DFT results

compound & system & theory & remark & free-surface segregation energy from a substitutional site in bulk MoSi2 (negative if bound) (solute on the graphene fracture surface) [eV] \\
\hline
substitutional Sb on a Si site at the tetragonal MoSi$_2$(110)/bilayer-graphene coincidence interface & one solute atom per 0.71 nm², matched at 4:13 surface cells, rotated by 13.9°, graphene strained by 2.1% and 1.8% & r2SCAN+rVV10 & not checked against measurements; an idealized interface, with no sites tried inside the graphene & 1.61 \\